Computed values

[LAK on r²SCAN geometries] amorphous In-Zn oxide (In:Zn = 1:3), Zn atom (neighbours O at 1.94, 1.94 and 1.98 Å; nearest metal Zn at 2.93 Å; 1.85 Å from the defect) with the most spin in its sphere at an O vacancy (charge +1; the missing O was bonded to 1 In and 3 Zn; nearest metals Zn at 1.9 Å, Zn at 2.0 Å, Zn at 2.4 Å, In at 2.6 Å and Zn at 3.1 Å) (remark: a learned potential made the glass; it may ionize in a larger cell; this form is never the stable one in HSE06): s-like net spin within the atom's PAW radius = 0.036 electrons, p-orbital spin population in the atom's PAW sphere = 0.034 electrons, d component of the site-projected spin magnetisation (PAW sphere) = 0.005 electrons
[ωB97M-V//r²SCAN+rVV10] Cr(CO)6 adsorbed on bare anatase TiO2(101), coverage 0.86 per nm², intact (remark: not checked against measurements): ΔE_ads (negative means binding) = -0.90 eV
[ωB97M-V/C-PCM//B3LYP-D4] Ge–O bond cleavage in Ge(OH)2F-OGe(OH)3 (a cluster model of GeO2) by HF in aqueous solution, 3 further explicit waters, etchant at 1 mol/L, an alternative to the lowest path found, associative path (remark: this method missed its lab check): Δ‡G at 25 °C (greatest increase from the reactants or any preceding local minimum) = 28.6 kJ/mol
[HSE06-D3(BJ)//r²SCAN+rVV10] unpassivated MgO(100) surface, etch step SF4(g) → F (on 1 Mg) + SF3 (on 2 Mg and 1 O) (SF4 breaking its S-F bond), 1.41 nm² cell (remark: not checked against measurements; a barrierless path may exist; the path starts from an adduct; the saddle covers only a later part of the step; the saddle covers only part of the step): energy barrier for the reverse reaction = 0.17 eV
[optB88-vdW//r²SCAN+rVV10] TiN (100), bare, reaction Mo(cht)(CO)3 → C10H7MoO3* + H* (by C-H scission, on the surface's metal atoms; Mo(cht)(CO)3 = tricarbonyl(cycloheptatriene)molybdenum) at a full inhibitor layer of butanethiol (bound by BuSH → C4H9S* + ½ H2; 5.6 per nm²), 1.78 nm² cell (remark: not checked against measurements; from a constrained structure, not a true saddle; other bonds change too; the inhibitors move aside, over an unknown barrier; the reference layer relaxed to a lower form): apparent activation energy relative to the separated reactants = 6.60 eV, shift of the transition-state energy by the inhibitor, inhibited less uninhibited surface, each at its best site = 7.05 eV
[r²SCAN+rVV10] adsorbate-free W (110) facet, surface W atom (bonded to H and 10 W, and to 2 B of the adsorbate; 0.1 Å above the adsorbate-free surface's top heavy atom) beside reacted B2H6 (split into BH3 (on W), BH2 (on W) and H (on W)), coverage 0.88 per nm² (remark: other products may be lower): W-H bond distance = 1.88 angstrom, lower end of the W–W bond-length range = 2.70 angstrom, length of the longest tungsten–tungsten bond = 3.23 angstrom, closest W–B contact distance to the adsorbate = 2.20 angstrom, d_max(W–B) to the adsorbate = 2.63 angstrom
[LDA on r²SCAN+rVV10 geometries] shorted metal-ferroelectric-metal structure of Pca2_1 HfO2(001) with O-terminated RuO2(100) as top and bottom electrodes, 8 cation planes thick, rutile RuO2 strained to fit the film, abrupt single-domain model, polarization counted from cubic fluorite (remark: not checked against measurements; an electrode reconstructed; sensitive to spin): out-of-plane internal field E_int in the film (positive if parallel to the polarization) = -8.8 MV/cm
[ωB97M-V//ωB97X-D3(BJ)] the gas-phase dissociation AlMe(NHtBu)⁺ → Al(NHtBu)⁺ + CH3 (remark: not checked against measurements): dissociation energy D_0 = 3.73 eV